Calculated properties

| crystal | space group | system | theory | remark | electron work function [eV] |
|---|---|---|---|---|---|
| IrNi₃ | No. 123 | (110) slab, t_film = 9.2 Å | r2SCAN+rVV10 | - | 5.17 |
| Ti₂PtAgAl₂ | No. 187 | (112̄0) slab, t_film = 6.6 Å | hybrid DFT (HSE06) | - | 4.79 |
| Ti₄Ga₅Sn | No. 83 | (110) slab, t_film = 9.0 Å | DFT-PBEsol | - | 3.74 |
| Y₅PtZn₄ | No. 123 | (101) slab, t_film = 13.8 Å | DFT-PBEsol | - | 3.45 |
| Ag8Zn2Ga | C2/m | (001) surface, 12.2 Å film | DFT-PBEsol | - | 4.26 |
| Sc₃Cu₄Si₂ | No. 189 | (101̄0) slab, t_film = 5.5 Å | vdW-DF2 | - | 3.81 |
| PtPd₂Te₃Se₃ | No. 156 | (112̄0) slab, t_film = 3.9 Å | DFT-PBEsol | - | 4.57 |
| Ni₃InAl₂ | - | slab model of the (110) surface, ~8 Å thick, indexed on the ordered crystal's axes, outermost Al replaced by Mg | DFT-PBEsol | - | 4.18 |
| CoGe₂ (cobalt digermanide) | No. 12 | (100) slab, t_film = 3.6 Å | hybrid DFT (HSE06) | doubtful | 4.00 |
| V₅Cr | No. 65 | (100) slab, t_film = 10.4 Å | DFT (r2SCAN) | - | 4.71 |
| Zr₃SnN | No. 63 | (100) slab, t_film = 3.4 Å | DFT (r2SCAN) | - | 3.44 |
| Mg₂Cu | No. 70 | (010) slab, t_film = 8.9 Å | BEEF-vdW | - | 3.88 |
| Zr₆GeSb₂ | No. 189 | (101̄0) slab, t_film = 19.5 Å | DFT-PBEsol | - | 3.81 |
| Hf₂MoZn₂ | No. 65 | (100) slab, t_film = 5.4 Å | r2SCAN+SOC | - | 3.90 |
| Ti₂Ru₃Sb₂ | No. 160 | (112̄0) slab, t_film = 8.7 Å | DFT (r2SCAN) | - | 4.05 |
| Hf3ZrRh2 | P4/mmm | (110) surface, 9.2 Å film | hybrid DFT (HSE06) | - | 3.81 |
| CoPt₅ | No. 189 | (101̄0) slab, t_film = 4.1 Å | DFT (r2SCAN) | - | 5.08 |
| BaPt₂As₂ | No. 139 | (100) slab, t_film = 8.9 Å | DFT (r2SCAN) | - | 3.94 |
| Sn₅Te₆ | No. 12 | (110) slab, t_film = 12.4 Å | hybrid DFT (HSE06) | - | 4.75 |
| CoPS | P21/c | (010) surface, 13.4 Å film | DFT-PBEsol | - | 4.95 |
| LaZrPd2 | P4/mmm | (110) surface, 7.1 Å film | DFT-PBEsol | - | 3.11 |
| Ti₃Ru₂ | No. 123 | (110) slab, t_film = 8.6 Å | DFT-PBEsol | - | 4.45 |
| YNbSi | I4/mmm | (100) surface, 3.9 Å film | DFT-PBEsol | - | 3.43 |
| LaRu2B2 | - | (010) film, about 9 Å thick | HISS | - | 3.97 |
| NiAgZn₄ | No. 12 | (100) slab, t_film = 17.2 Å | r2SCAN+rVV10 | - | 3.83 |
| Pd₄NiIn₅ | No. 123 | (110) slab, t_film = 4.5 Å | DFT (LDA) | - | 4.67 |
| Cs₂NbCl₄I₂ | No. 139 | (100) slab, t_film = 7.7 Å | DFT-PBEsol | - | 4.32 |
| Zr₂Zn₂GaAl | No. 187 | (112̄0) slab, t_film = 6.4 Å | DFT (r2SCAN) | - | 4.59 |
| SrIn5 | P6/mmm | (10-10) surface, 13.4 Å film | DFT-PBEsol | - | 4.04 |
| Cu2Zn3 | Fdd2 | (010) surface, 9.2 Å film | DFT-PBEsol | - | 4.49 |
| VMo₄Si₃ | - | slab model of the (101) surface, ~11 Å thick, indexed on the ordered crystal's axes, outermost Mo replaced by Nb | HISS | - | 3.91 |
| Ti₄Mo | No. 87 | (100) slab, t_film = 3.6 Å | hybrid DFT (HSE06) | - | 3.57 |